{"compound": "amorphous HfO₂ with 6.7 OH per 100 Å² of surface", "system": "reaction O-H* + HfCp(NMe2)3 → O-Hf(NMe2)3* + CpH (HfCp(NMe2)3 = (cyclopentadienyl)tris(dimethylamido)hafnium), supercell area of 1.19 nm²", "method": "r²SCAN+rVV10", "remark": "one patch of a glass that a learned potential made; other bonds change too", "length of the new Hf-O bond in the product [Å]": 1.93}